Q: What does HSE give for the H_i-La_Hf complex in HfO2 [Pca21] (charge +1, spin 1/2, about C1 symmetry, nucleus: Hf with 7 O at 2.02 to 2.29 Å, 2.09 Å from the atom with the most spin) (remark: a lower, rearranged state exists; the electron may be partly the host's own; the isotropic part lacks core polarization)?
A: The isotropic ¹⁷⁷Hf hyperfine coupling a is -25.5 MHz and the axial ¹⁷⁷Hf hyperfine coupling b (A∥ = a + 2b) is -1.00 MHz.